Simulation summary

Formula	Symmetry	Case	Theory	Remark	Result
alpha-Al2O3	R-3c	N-on-O substitution paired with a Mg-on-Al substitution, charge +1, spin 1/2, about C1 symmetry, nucleus: Mg with 5 O at 1.85 to 2.22 Å and 1 N at 2.15 Å, part of the defect, 2.15 Å from the atom with the most spin	DD-PBE0 on HSE06 geometries	-	e²qQ/h for ²⁵Mg -10.3 MHz; site spin magnetisation (Voronoi-cell integration) 0.010 electrons
α-quartz O2Si	P3221	Tc-on-Si substitution, charge -1, spin 2, about C2 symmetry, nucleus: O with 2 Si at 1.60 to 1.62 Å, 3.54 Å from the atom with the most spin, mean of 2 alike	r2SCAN on HSE06 geometries	-	CQ(¹⁷O) -5.48 MHz; site spin magnetisation (Voronoi-cell integration) 0.004 electrons
3C-SiC (F-43m) with Tl on 6.25% of the C sites (3.0×10²¹ cm⁻³)	-	periodic array of neutral dopants, at the undoped r2SCAN lattice, no spin-orbit coupling	HSE06 on r2SCAN geometries	not checked against measurements	theoretical energy gap of the pure host crystal 2.223 eV
amorphous In-Zn oxide (In:Zn = 5:1)	-	O atom (neighbours In at 2.13 Å (which has 5 O), In at 2.21 Å (5 O), In at 2.22 Å (6 O), In at 2.23 Å (6 O)), defect-free, quenched sample 7	LAK ΔSCF on r2SCAN geometries	not checked against measurements; a learned potential made the glass	XPS chemical shift ΔEb of the O 1s level relative to its mean in the defect-free film -0.06 eV
ZnO (P63mc) with Re on 2.78% of the Zn sites (1.2×10²¹ cm⁻³)	-	periodic array of neutral dopants, at the undoped r2SCAN lattice, site symmetry 1, no spin-orbit coupling	HSE06 on r2SCAN geometries	not checked against measurements; another form is close in energy, and other methods may prefer it	ratio of doped to pristine conduction band velocity where EF would lie with one electron per dopant, corrected for the array's zone folding 0.85; unfolded conduction-band spectral weight at the Fermi level expected for one electron per dopant 81 %; proportion of conduction-band wavefunction weight on Re sites at EF assuming one electron per dopant 9.4 %; replaced-atom character of the undoped conduction band at the energy corresponding to a filling of one electron per dopant 1.3 %
transition state of the gas-phase ligand exchange Ni(dmap)2 + SiH(CH3)3 → NiH(dmap) + Si(CH3)3(OCH(CH2N(CH3)2)(CH3))	-	singlet path; dmap: 1-dimethylamino-2-propoxide	ωB97X-D3(BJ)	-	Si-O distance (forming bond) 2.16 Å; Mayer bond order (MBO) of the Si–O bond being formed 0.34
HfO2	Pca21	vacancy on the O sublattice paired with a F-on-O substitution, charge 0, spin 1/2, on the O site with 3 Hf at a mean 2.10 Å and the O site with 4 Hf at a mean 2.18 Å, about C1 symmetry, nucleus: Hf with 6 O at 2.06 to 2.22 Å, 3.25 Å from the atom with the most spin	HSE	hardly checked against measurements for such a metal; the electron may be partly the host's own; the orbital term is left out, and may be large; the isotropic part lacks core polarization	¹⁷⁷Hf A-tensor eigenvalue of smallest magnitude 5.98 MHz; ¹⁷⁷Hf HFC principal value Aii (second largest in magnitude) -7.46 MHz; ¹⁷⁷Hf HFC principal value Aii (greatest in magnitude) -14.0 MHz
F diffusion into the Si-terminated ZrSi2(021) surface	-	axes c < a < b, 1.6 F atoms/nm², from its most stable site on the surface to that up to 2.58 Å deep	BEEF-vdW on rescaled rev-vdW-DF2 geometries	not checked against measurements	zero-point-exclusive overall barrier height 2.92 eV
vacancy-compensated Gd-doped Pca2₁ HfO2, Gd on 6.25% of cation sites and vacancies on 1.56% of O sites	-	(111) film at 0% biaxial strain, one quasi-random Hf30Gd2O63 cell, uniform polarization reversal with oxygen crossing the cation planes, through Pbcm	HSE06 on r2SCAN+rVV10 geometries	not checked against measurements	ferroelectric switching barrier 185.8 meV per formula unit
Si	Fd-3m	zinc interstitial at the 90° Shockley partial, Burgers vector 1/6⟨112⟩, line along ⟨110⟩, glide plane (111), core structure: glide set, with the single-period reconstruction, one defect per 15.4 Å of line	dielectric-dependent r2SCAN hybrid on r2SCAN geometries	the same calculation in r2SCAN missed its lab check; the clean core has a lower form, which was corrected for	binding energy to the dislocation (positive = attractive) for a mid-gap Fermi level, charge state 0 at the core and +1 in the bulk 0.94 eV
zinc blende InP	-	P antisite on the In site paired with a P antisite on the In site, charge 0, C1 symmetry, local vibrational mode: the 4th highest of 15 found about its light atoms	r²SCAN	further local modes may be missing	harm. freq. 370 cm^-1
Ge	Fd-3m	Ni substituting for Ge at an undissociated screw dislocation, Burgers vector 1/2⟨110⟩, line along ⟨110⟩, core structure: glide set, reconstructed with a double period, one defect per 16.1 Å of line	r²SCAN	this method missed its lab check in Si; the clean dislocation would itself be charged	defect–dislocation binding energy for q = -1, positive for attraction 0.95 eV
wurtzite AlN	P63mc	Mg on Al's site next to Si on Al's site, charge +1, spin 1/2, about C1 symmetry, nucleus: Al with 4 N at 1.87 to 1.91 Å, 1.91 Å from the atom with the most spin	HSE	the isotropic part lacks core polarization	aluminum-27 A-tensor principal value closest to zero -23.4 MHz; principal ²⁷Al hyperfine coupling of second-largest magnitude -25.8 MHz; largest-magnitude principal component of A(²⁷Al) -26.7 MHz
surface reaction Ta(CH3O)4(NH2)* → Ta(CH3O)3(NH2)* + CH3O* on the N termination of ε-phase TaN(10-11)	-	-	r2SCAN+rVV10//rev-vdW-DF2	this method puts whole depositions too far uphill; a bond is so stretched that an adsorbate may be little more than its pieces	ΔrE for separately adsorbed species -1.36 eV
interstitial H near the Ge(001)/GeO2 interface	-	0.3 Å into the amorphous GeO2 from interface 2, bonded to 1 O at charge +1, bonded to 1 O at charge -1	HSE	one site in one model; includes a wider rearrangement of the stack; the H stays a proton, with its electrons on the stack's own atoms; this method missed its lab check	defect level (+1/-1) above EV of germanium 0.66 eV; (+1/-1) charge transition level below the CBM of Ge 0.01 eV; defect level (+1/-1) above EV of a-GeO2 3.84 eV; EC − Et (+1/-1, a-GeO2) 1.35 eV
reconstructed bare β-Si3N4(0001)	-	one impact of a neutral 25 eV Cl atom, incident along the normal, aimed at a point 0.1 Å from the highest Si atom, on a line that passes 0.10 Å from Si 0.6 Å below the top and 1.66 Å from N at the top, slab at 0 K, depths below the host's highest atom, negative above it	r2SCAN molecular dynamics	one trajectory, not a mean	distance between the projectile and the closest atom at time 63.7 fs 3.19 Å; distance between the projectile and the closest atom at time 96.8 fs 3.13 Å; distance between the projectile and the closest atom at time 173 fs 2.30 Å; distance between the projectile and the closest atom at time 200.7 fs 1.99 Å; distance between the projectile and the closest atom at time 225.7 fs 2.26 Å; distance between the projectile and the closest atom at time 295.9 fs 2.28 Å